When the band of the bend of GeH bonded to three Si (2 modes per cell) at the reacting site after the step GeH4(g) → GeH3* + H* (at neighbouring atoms of two dimers in one row (bare Ge and bare Ge)) on clean Si(001)-2×1 (2.4 nm² cell) is calculated with rev-vdW-DF2 (remark: not checked against measurements; the product may have lower forms), the per-cell infrared absorption intensity for light polarized normal to the surface is 0.0 km/mol.